Computed values

In₃AsSSe₂ (Pmn2₁, orthorhombic), (100) slab, 6.2 Å thick film by HSE06 → γ_surf 0.41 J m-2
MnGe₂ (I4/mcm, tetragonal), (100) slab, 11.7 Å thick film by r²SCAN+rVV10 → γ_surf 1.55 J m-2
Hf₂Zn (I4/mmm, tetragonal), (100) slab, 6.4 Å thick film by PBEsol → γ_surf 2.11 J m-2
PbS (P6₃/mmc, hexagonal), (112̄0) slab, 8.1 Å thick film by revTPSS (remark: doubtful: it includes the strain energy of another functional's geometry) → γ_surf 0.32 J m-2
SrCa₅Zn₆ (Cmmm, orthorhombic), (010) slab, 7.8 Å thick film by PET-OMat-S (machine-learned potential) → γ_surf 0.57 J m-2
Ag₃Te₂ (P4̄2₁m, tetragonal), (101) slab, 8.3 Å thick film by LDA (remark: doubtful: it includes the strain energy of another functional's geometry) → γ_surf 0.41 J m-2
BaSbO₂Cl (Cmcm, orthorhombic), (100) slab, 11.6 Å thick film by HSE06 → γ_surf 0.75 J m-2
HfTiMo₂N₄ (C2/m, monoclinic), (010) slab, 5.8 Å thick film by PBEsol → γ_surf 2.33 J m-2
Pd₄Au₂Cu₅ (C2/m, monoclinic), (100) slab, 6.4 Å thick film by OFR2 (remark: doubtful: it includes the strain energy of another functional's geometry) → γ_surf 1.73 J m-2
Cs₃ReO₄ (I4̄2m, tetragonal), (100) slab, 16.8 Å thick film by PBEsol → γ_surf 0.28 J m-2
SrPtSb (P6̄m2, hexagonal), (112̄0) slab, 11.3 Å thick film by r2SCAN → γ_surf 0.91 J m-2
MoFe₄ (I4/mmm, tetragonal), (001) slab, 14.5 Å thick film by EAM (force field) → γ_surf 1.61 J m-2